Computed values

[r²SCAN] LiNaRb2Te2 (P-4m2): V/N = 35 Å3/atom
[r²SCAN+U] Cr3O8W (P2): V/N = 10 Å3/atom